Compound	Symmetry	Case	Functional	Root-mean-square displacement of Ge along one axis at 298 K by r2SCAN [Å]
germanium disulfide (GeS2)	P6_3mc, No. 186	element: Ge	r2SCAN+rVV10, harmonic	0.102
CaRh4Ge2	P42/mnm	-	r2SCAN, harmonic	0.0722
hafnium niobium germanide (Hf4NbGe4)	Pnma, No. 62	-	r2SCAN, harmonic	0.0676
GeNSc2	P6_3/mmc, No. 194	-	r2SCAN, harmonic	0.113